Calculated properties

crystal & symmetry & system & theory & remark & result \\
\hline
Ca2MnV3O6 & C2/m & - & DFT (r2SCAN) & the magnetic order is undecided & maximum on-site magnetic moment 4.14 μB; magnetic polarization J 0.18 T; FM stabilisation energy against the most favourable competing order -197 meV per magnetic atom \\
KCuWS4 & I-4 & - & DFT (r2SCAN) & - & V/N 25 A^3/atom \\
B2 VMn & - & (110) face & DFT (r2SCAN) & - & WF 4.5 eV \\
VCoSi & Pnma & - & DFT (r2SCAN) & - & bulk modulus 194 GPa \\